We ran RPBE on rescaled PBEsol geometries on the A-type step on the (111) surface of metallic lead (Pb) in Fm-3m, cubic (no reconstruction, monolayer-high, from the (223) vicinal surface with 14.1 Å wide terraces) (remark: rough, as it depends on the slab's thickness; such dipoles came out smaller than the few measured ones) and found that its step-edge dipole p_step per unit cell along the step (positive if the work function drops) is -0.011 D.